DFT results

1. orthorhombic Zr3Rh2CuSn3 (Imm2, orthorhombic): r²SCAN shear modulus 50 GPa, Young's modulus 134 GPa
2. monoclinic LaTh3Ru4 (P2_1/m, monoclinic): r²SCAN net moment 0.00 μB/atom